| Compound | Symmetry | System | Functional | Remark | Net spin on the atom (in its Voronoi cell) [electrons] |
|---|---|---|---|---|---|
| 4H-SiC | P63mc | Be on Si's site next to Mg on Si's site, 4H polytype, charge 0, spin 1, on the hexagonal site of Si and the hexagonal site of Si, about C1 symmetry, nucleus: C with 1 Be at 1.79 Å, 2 Si at 1.85 to 1.86 Å and 1 Mg at 2.14 Å, 3.58 Å from the atom with the most spin | r2SCAN on HSE06 geometries | may be spin-contaminated | 0.295 |
| HfZrO4 | Pc | Si on Hf's site next to a vacancy of O, polar orthorhombic phase, Hf and Zr in alternate (001) planes, charge +1, spin 1/2, on the O site with 2 Hf and 2 Zr at a mean 2.19 Å, about C1 symmetry, nucleus: Hf with 6 O at 2.02 to 2.28 Å, with the most spin | r2SCAN on HSE06 geometries | this charge is never the stable one | 0.272 |